Q: What does SOGGA give for Ta2ZnAl in I4/mmm?
A: The energy of formation is -0.10 eV/atom.

Q: What does DFT-HSE06 give for Zr5TiSn2 in I4/mmm (+4.5% shear strain between [001] and [110])?
A: The density of states within about 0.2 eV of the Fermi level is 0.814 states/eV per atom, the energy relative to the unstrained cell is 11.40 meV/atom and the shear stress is 3.784 GPa.

Task: estimate the DFT-HSE06 result for Ti2MoB2 in P4/mbm (remark: without LO-TO splitting).
Answer: top optical phonon 700 cm-1

Task: estimate the GAM result for Sc2AlN3 in I4/mmm (at 4.5 GPa).
Answer: volume 10.5 Å³/atom